formula, symmetry, method, average volume per atom [Å^3/atom]
Rb2ScNp3O12, C2/m, r2SCAN+U, 17.8
La2CrO5, Pnma, r2SCAN+U, 15.1
NaSrCrH6, F-43m, r²SCAN, 11.7
Sr2NAt, R-3m, r2SCAN+rVV10, 27.6